crystal	space group	method	remark	energy of mixing from HfPtAl and ZrPtAl in the P-62m structure [meV/atom]
HfZr2Pt3Al3	Amm2	DFT (PBEsol)	doubtful: the cell and its end members may not have kept one structure	-0.559